{"formula": "the reaction AlH3(N(CH3)3)* → AlH2(N(CH3)3)* + H* on Ir(111) precovered with 3.1 acac per nm²", "case": "1.61 nm² cell, acac: acetylacetonate", "xc": "rev-vdW-DF2", "remark": "this method missed its lab check on clean surfaces' barriers; a bond is so stretched that an adsorbate may be little more than its pieces; the layer rearranges into a higher form than its reference, and a lower one may exist; an adsorbed state may be short-lived; it may split as it lands; the layer has a lower arrangement that the search missed; the search may have missed a lower arrangement of the layer", "energy barrier for the surface reaction from the adsorbed initial state [eV]": 0.27}
{"formula": "θ-Al2O3", "sg": "C2/m, monoclinic", "case": "N_O–Vac_Al center, charge -2, spin 1, on the Al site with 4 O at a mean 1.77 Å and the O site with 3 Al at a mean 1.83 Å, about Cs symmetry, nucleus: O with 4 Al at 1.80 to 2.03 Å, 2.68 Å from the atom with the most spin, mean of 2 alike", "xc": "r2SCAN on HSE06 geometries", "e²qQ/h for ¹⁷O [MHz]": -0.93, "net spin within the atom's Voronoi cell [electrons]": 0.025}
{"formula": "(101) surface of α-cristobalite SiO2 with 4.9 Q³ silanols/nm²", "case": "band of the Si-O stretch of OH bonded to Si and Zr (one mode per cell) at the reacting site after the step Zr-O-H* + Hf(NMe2)4 → Zr-O-Hf(NMe2)3* + HNMe2 (earlier: ZrCl4 binds at O-H and loses Cl as HCl, then H2O replaces the grafted group's Cl with OH, releasing HCl (three times)), A_cell = 1.6 nm²", "xc": "rev-vdW-DF2", "remark": "not checked against measurements; the product may have lower forms", "IR intensity per cell with the field normal to the surface [km/mol]": 19}
{"formula": "ZnO:Bi (P6_3mc, N_Bi = 5.9×10²⁰ cm⁻³, substitutional on 1.39% of the Zn sublattice)", "case": "periodic neutral impurities, r2SCAN lattice of the undoped host, spin-orbit coupling neglected", "xc": "LAK on r2SCAN geometries", "remark": "not checked against measurements", "change in VBM energy due to doping, with the host atom cores as reference [eV]": -0.008, "valence-band-edge spectral weight after doping [%]": 96, "Bi-projected weight of the valence-band edge [%]": 0.0, "energy shift of the bottom of the conduction band on doping, with the cores of the host atoms lined up [eV]": 0.175, "remaining spectral weight at the bottom of the conduction band [%]": 86, "atom-projected weight of Bi at the conduction band edge EC [%]": 3.4}
{"formula": "PdCu", "sg": "Pm-3m, cubic", "case": "pure shear stress on the (110) plane in the [1-11] direction", "xc": "RPBE", "remark": "so low a stress is rough, and there may be a later peak; past the first instability in r2SCAN", "τ_true(γ = 7%) [GPa]": 0.98, "τ_true(γ = 8.8%) [GPa]": 1.04, "τ_true(γ = 9.6%) [GPa]": 1.06, "τ_true(γ = 10.5%) [GPa]": 1.04, "τ_true(γ = 11.4%) [GPa]": 1.03, "τ_true(γ = 12.2%) [GPa]": 0.90}
{"formula": "non-crystalline In-Ga oxide of metal composition In:Ga = 1:1", "case": "O atom (bonded to 1 In and 2 Ga; 3.35 Å from the defect) at interstitial H (charge +1; as a hydroxyl; nearest metals Ga at 2.3 Å, Ga at 2.4 Å, Ga at 2.7 Å, Ga at 2.8 Å and In at 2.9 Å)", "xc": "r²SCAN", "remark": "not checked against measurements; a learned potential made the glass; without the cell's charged background, about 0.2 eV higher per unit of positive charge; with the core hole its sign may differ", "O 1s binding energy shift in the initial-state approximation, relative to the O mean in the pristine film [eV]": 0.60, "initial-state contribution to the O 1s binding energy shift, referenced to the same atom with no defect present [eV]": 0.25}
{"formula": "freestanding Hf0.5Zr0.5O2 membrane with (011) faces and 8 cation layers, derived from the polar oIII polymorph (Pca2_1)", "case": "3 H2O adsorbed per side and 1 H⁺ moved to the negative side from the positive side for every 37 Å², alternately stacked Hf and Zr planes, polar direction parallel to c", "xc": "r2SCAN+rVV10", "remark": "not checked against measurements", "surface excess stress parallel to the cell edge of length 5.25 Å (positive values indicate tension) [N/m]": -0.23, "in-plane surface stress normal to the 5.25 Å lattice vector (positive = tensile) [N/m]": 1.10, "magnitude of the surface stress fxy (x along the 5.25 Å cell edge) [N/m]": 0.12}
{"formula": "unpassivated InAs(110) surface", "case": "etch step *InCl2 + Cl2(g) → *InCl2-Cl + Cl (on 1 As) (Cl2 splitting its Cl-Cl bond; once the site has reacted with 2 Cl2), A = 1.57 nm² per surface cell", "xc": "rev-vdW-DF2//r2SCAN+rVV10", "remark": "not checked against measurements; other bonds change too; the product isn't quite the equation's", "reaction energy from the separated reactants to the product [eV]": -1.73}
{"formula": "non-crystalline Ga-Zn oxide of metal composition Ga:Zn = 1:5", "case": "O atom (bonded to 1 Ga and 2 Zn; to 1 Ga and 3 Zn without the defect; 2.85 Å from the defect) at an O vacancy holding two H (charge 0; as two H on metals; the missing O was bonded to 1 Ga and 3 Zn; nearest metals Ga at 1.8 Å, Zn at 2.0 Å, Zn at 2.7 Å, Zn at 2.8 Å and Zn at 3.1 Å)", "xc": "HSE06 on r2SCAN geometries", "remark": "such values missed their lab check; a learned potential made the glass", "¹⁷O quadrupolar coupling constant C_Q [MHz]": 3.05}
{"formula": "amorphous Al2O3 on β-Ga2O3(-201)", "case": "O atom (bonded to 1 H at 0.97 Å and 3 Ga at 2.04 to 2.17 Å; bonded to the added H; 0.7 Å into the β-Ga2O3 from the interface) at interstitial H (charge +1; 0.1 Å into the amorphous Al2O3 from the interface) in a stack", "xc": "HSE06 ΔSCF", "remark": "atoms' shifts narrowly missed their lab check; one small model of the interface; the glass has partly ordered", "O 1s binding-energy shift (ΔEB) with respect to the average line in the β-Ga2O3 without the defect [eV]": 2.39}
{"formula": "adsorbate-free β-Si3N4(10-10)", "case": "C atom (in C6H6N; bonded to H and 2 C; one of 4 alike) of reacted aniline (split into C6H6N (on Si) and H (on N)), surface concentration Γ = 0.76 nm⁻²", "xc": "PBEsol ΔSCF on r2SCAN+rVV10 geometries", "remark": "not checked against measurements; other products may be lower; less sure, as electrons probably drifted into a level that the hole pulls down", "core-level C 1s binding-energy shift (relative to C bonded to H and 2 C in gaseous aniline, a weighted mean over 5 such atoms) [eV]": 0.97}
{"formula": "reaction of BBr3 with CH3CH2OH to form BBr2OCH2CH3 and HBr in the gas phase", "xc": "PW6B95-D3(BJ)//ωB97X-D3(BJ)", "ΔH_rxn at 298 K [kJ mol⁻¹]": -81.8}
{"formula": "non-crystalline In–Ga–Zn oxide with [In]:[Ga]:[Zn] = 3:1:2", "case": "O atom (bonded to 3 In and 1 Zn; 2.99 Å from the defect) at an O vacancy with one H 2.3 Å away (charge -1; as H on metal; the missing O was bonded to 3 In and 1 Ga; the metals nearest to the vacant site are Ga at 1.8 Å, In at 2.1 Å, In at 2.3 Å, In at 2.7 Å and Zn at 3.0 Å)", "xc": "LAK on r2SCAN geometries", "remark": "such values missed their lab check; a learned potential made the glass; the structure isn't a minimum in HSE06; it may ionize in a larger cell; metals trap two of the electrons, and in HSE06 such forms are almost never as stable as charge +1", "¹⁷O quadrupolar coupling constant C_Q [MHz]": -2.42}
{"formula": "Mo", "sg": "Im-3m, cubic", "case": "cleavage through a sheet of Zr on Mo sites in the (100) plane, 1 Zr per 4 primitive in-plane unit cells (planar density 2.52 × 10¹⁴ cm⁻²), electrically neutral cell, fracture plane between layers initially 1.58 Å apart", "xc": "PBEsol on rescaled r2SCAN geometries", "remark": "not checked against measurements; may be of another magnetic state", "change in work of separation per Zr solute atom vs. the undoped crystal, without surface relaxation [eV]": -1.13, "ideal cleavage strength (rigid separation, estimated at the opening where the r2SCAN stress peaks) [GPa]": 39.3, "relative shift of the maximum traction from the pure-crystal value, estimated at the opening of maximum traction in r2SCAN [%]": -6.9}
{"formula": "AlCo", "sg": "Pm-3m, cubic", "case": "free-standing 2.11 nm diameter [100] nanowire, 88-atom Al44Co44 repeat unit, competing spin configuration, largest moment 1.41 μB, sum of moments 7.72 μB", "xc": "GGA-PBEsol", "energy per 88-atom cell relative to the spin state with moments of up to 1.41 μB summing to 9.74 μB [eV]": 0.002}
{"formula": "ring ligand detachment from adsorbed Ti(cyclo[CCHCHCHCH]) to form Ti* and cyclo[CCHCHCHCH]* on the mixed Si–Ti termination of Ti5Si3(0001)", "xc": "harmonic transition-state theory on rev-vdW-DF2", "remark": "this method missed its lab check on barriers; the program warned about an electronic state; the saddle has no imaginary mode on a rigid slab", "log10(k1/s⁻¹), forward step, T = 200 °C": 4.6, "log10(k1/s⁻¹), forward step, T = 300 °C": 6.0, "log10(k1/s⁻¹), forward step, T = 400 °C": 6.9, "300 °C reverse rate constant per site at unit coverages, log10(k/s⁻¹)": 8.7}
{"formula": "Zn2SnO4 (P4122) with Hf replacing 12.5% of the Zn atoms, i.e. 3.1×10²¹ Hf atoms per cm³", "case": "ordered neutral dopants, site CN = 6 (O neighbors), undoped-host lattice (r2SCAN), site sym. 1, w/o SOC", "xc": "HSE06 on r2SCAN geometries", "remark": "not checked against measurements; another form is close in energy, and other methods may prefer it", "mean position above Ev of the Hf d level in the conduction band [eV]": 6.92, "conduction-band Hf d-level bottom (VBM set to zero) [eV]": 6.10, "upper limit of the conduction-band Hf d level above the valence band maximum (VBM) [eV]": 8.01, "filling factor of the Hf d level inside the conduction band (CB) [%]": 0.0, "Hf weight (Hf d level in CB) [%]": 41}
{"formula": "TaN", "sg": "P-6m2", "case": "free-standing 3.05 nm thick (10-10) film, 24 atomic layers, unlike faces with the top one Ta-terminated, 300 K, current along [0001]", "xc": "PBEsol on rescaled r2SCAN geometries", "remark": "not checked against measurements", "conductance per unit width in the ballistic limit (Fermi energy shifted by -0.2 eV) [G₀/nm]": 11.4, "conductance per unit width in the ballistic limit (Fermi energy shifted by -0.1 eV) [G₀/nm]": 10.4, "conductance per unit width in the ballistic limit (Fermi energy shifted by +0.1 eV) [G₀/nm]": 6.21, "conductance per unit width in the ballistic limit (Fermi energy shifted by +0.2 eV) [G₀/nm]": 5.15}
{"formula": "zircon (ZrSiO4)", "case": "Y_Zr, charge +1, spin 1, about C1 symmetry, nucleus: Si with 4 O at 1.60 to 1.66 Å, 3.54 Å from the atom with the most spin", "xc": "r2SCAN on HSE06 geometries", "remark": "the isotropic part lacks core polarization", "²⁹Si isotropic hyperfine coupling constant [MHz]": 11.3, "anisotropic HF interaction constant b for ²⁹Si (defined by A∥ = a + 2b) [MHz]": -0.38}
{"formula": "bare tetragonal SrTiO3(001), SrO-ended", "case": "ordered monolayer of the carboxylic acid C7H6O2 (R-COOH → RCOO* + H*, R = phenyl, H* on a surface anion), 1-molecule cell, 3.3 molecules/nm²", "xc": "rev-vdW-DF2", "remark": "this kind of calculation missed its lab check; such tilts were far too large", "tail tilt angle θ from the surface normal [deg]": 48}
{"formula": "monoclinic Hf0.25Zr0.75O2, space group P21/c, doped with aluminum (6.25% of cation sites) and containing 1.56% compensating oxygen vacancies", "case": "no applied stress, one SQS realization with cell contents Zr23Hf7Al2O63", "xc": "GGA-PBEsol", "remark": "not checked against measurements", "orientationally averaged ε∞": 5.09}
{"formula": "c-CH2CH2CH2CH2CH2CH2CH2CH2/Rh(100)", "xc": "r2SCAN+rVV10//rev-vdW-DF2", "remark": "the same calculation in rev-vdW-DF2 missed its lab check on binding energies", "adsorption free energy in the harmonic approximation at 200 °C and 10 Pa [eV]": 0.01, "adsorption free energy in the harmonic approximation at 300 °C and 10 Pa [eV]": 0.26, "adsorption free energy in the harmonic approximation at 400 °C and 10 Pa [eV]": 0.51}
{"formula": "AlAs", "sg": "F-43m, cubic", "case": "interstitial Cu at the As core of the 30° Shockley partial, Burgers vector 1/6⟨112⟩, line along ⟨110⟩, glide plane (111), core structure: glide set, with its core atoms paired along the line, one defect per 16.1 Å of line", "xc": "r²SCAN", "shortest bond length of Cu at the dislocation core in the -1 charge state [angstrom]": 2.32, "Loewdin partial charge of the copper atom at the dislocation core, for overall defect charge -1 [e]": 0.67, "distance from the dislocation core center to the most stable site, q = -1 [angstrom]": 1.0, "Voronoi excess volume, before segregation, of its most favourable core site at charge -1 [%]": 2.9}
{"formula": "surface reaction AlH(CH3)2(ads) → Al(CH3)2(ads) + H(ads) on Al/Ir-terminated IrAl(110) initially covered with PF3 at 2.9 per nm²", "case": "lateral cell area: 1.02 nm²", "xc": "harmonic transition-state theory on rev-vdW-DF2", "remark": "this method missed its lab check on clean surfaces' barriers; a bond is so stretched that an adsorbate may be little more than its pieces; no saddle, as the path falls straight to the products", "log10(k1/s⁻¹), forward step, T = 200 °C": 10.8, "log10(k1/s⁻¹), forward step, T = 300 °C": 11.1, "log10(k1/s⁻¹), forward step, T = 400 °C": 11.3, "300 °C reverse rate constant per site at unit coverages, log10(k/s⁻¹)": 9.1}
{"formula": "TiSi", "sg": "Pnma", "case": "interstitial S, most stable site, S next to 4 Ti and 4 Si, S taken from S2 gas", "xc": "r2SCAN+rVV10 on rescaled r2SCAN geometries", "remark": "not checked against measurements", "solution energy without ZPE correction [eV]": 2.25, "energy of dissolution (r2SCAN ZPVE included) [eV]": 2.29}
{"formula": "MgZnSe2", "sg": "P-4m2", "case": "As on Zn's site, an ordered alloy", "xc": "DD-RSH-CAM", "shortest As–Se bond length, q = 0 [angstrom]": 2.54, "displacement of As from the lattice site in charge state 0 [angstrom]": 0.69, "shortest As–Se bond length, q = -1 [angstrom]": 2.56, "displacement of As from the lattice site in charge state -1 [angstrom]": 0.97, "shortest As–Se bond length, q = -2 [angstrom]": 2.58, "displacement of As from the lattice site in charge state -2 [angstrom]": 1.51}
{"formula": "Si(100)(2×1) with two F atoms per dimer (one on each Si)", "case": "etch step (*Si)2(*SiF)SiF + F2(g) → (*Si)2SiF2 + *SiF2 (F2 breaking the Si-Si dimer bond; doped with P; P in place of a subsurface Si, two bonds from the site), 1.18 nm² slab model", "xc": "HSE06-D3(BJ)//r2SCAN+rVV10", "remark": "not checked against measurements; a state is metallic, and so sensitive to the k-mesh; for very heavy doping, and the dopant's effect is uncertain by about 0.1 eV; its electronic state is in doubt", "reaction energy from separated reactants to product [eV]": -8.07}
{"formula": "wurtzite AlN with Mg on 16.7% of the cation sites and Hf on 16.7% of the cation sites", "case": "(0001) film at +2% biaxial strain, one quasi-random Al32Mg8Hf8N48 cell, lowest unconstrained path found for polarization reversal in 48 formula units", "xc": "r2SCAN+rVV10", "V‡ per cation site [Å³]": 23.13, "(c/a)_TS": 1.485, "calculated band gap (at the transition state) [eV]": 2.31}
{"formula": "CdTe", "case": "W_Cd, energetically preferred configuration in each charge state", "xc": "HSE", "remark": "not checked against measurements", "lowest principal value of the force dipole tensor at defect charge q = +1, Fermi level at the top of the valence band (positive when it dilates the crystal) [eV]": -1.8, "middle eigenvalue of the elastic dipole tensor, charge state +1, EF at the valence band maximum (positive for lattice expansion) [eV]": -1.8, "largest eigenvalue of the defect force-dipole tensor at charge +1, with the Fermi level at the valence band edge (positive when the defect expands the lattice) [eV]": 1.5}
{"formula": "SiN(CH3)2 adsorbed on Ni/Si-terminated NiSi(010) (axes b < a < c)", "xc": "optB88-vdW//rev-vdW-DF2", "remark": "the same calculation in rev-vdW-DF2 missed its lab check", "formation energy w.r.t. CH4(g) + NH3(g) + SiH4(g) + H2(g) [eV]": 0.18}
{"formula": "gaseous PH2(SiMe3)", "case": "name: (trimethylsilyl)phosphine", "xc": "G0W0@ωB97X-D3(BJ)//ωB97X-D3(BJ)", "vertical ionization energy from occupied level 7 (counted from the HOMO, degenerate levels as one) [eV]": 14.0, "vertical ionization energy from occupied level 8 (counted from the HOMO, degenerate levels as one) [eV]": 14.6, "vertical ionization energy from occupied level 9 (counted from the HOMO, degenerate levels as one) [eV]": 15.6, "vertical ionization energy from occupied level 10 (counted from the HOMO, degenerate levels as one) [eV]": 20.0}
{"formula": "GaP", "case": "Te_P–Vac_Ga center, charge -1, spin 1/2, about Cs symmetry, nucleus: P with 3 Ga at 2.35 Å, with the most spin", "xc": "HSE", "net spin within the atom's Voronoi cell [electrons]": 0.640, "Ns↑ − Ns↓ in the atom's PAW sphere [electrons]": 0.025, "PAW-sphere p spin population of the atom [electrons]": 0.338, "Nd↑ − Nd↓ in the atom's PAW sphere [electrons]": -0.001}